| compound | symmetry | method | result |
|---|---|---|---|
| C4F12P2 | P-1 | HSE06+D3(BJ) | wavenumber of the lowest-lying optical phonon at the Brillouin zone centre (negative if imaginary) 13.90 cm-1 |
| Cd2GaPN4 | Pmn21 | MGGAC | hole effective mass (harmonic mean over directions) 1.284 mₑ |